ordered Ba<sub>1.5</sub>Ca<sub>0.5</sub>Ge (Ibam) was studied in r2SCAN + spin-orbit coupling, where its spin splitting ΔE<sub>VB</sub> equals 0.00 meV, its k-linear spin-splitting coefficient of the valence band equals 0.00 eV Å, its conduction-band spin splitting equals 0.00 meV and its spin-splitting parameter α of the conduction band equals 0.00 eV Å.